Simulation summary

When Nb<sub>2</sub>TaMo (space group Fm-3m) is calculated with HSE06, the volume is 17.1 Å³ per atom.